Mg2Ni3Si Laves phase, neutral interstitial N atom, 24 atoms per supercell | HSEsol | DOS within ~0.4 eV of E_F 0.294 states/eV per atom
wurtzite MgTe (P63mc), Sr substituting for Mg, 1 in 24 | mBEEF (remark: doubtful: it includes the strain energy of another functional's geometry) | substitution energy -1.0 eV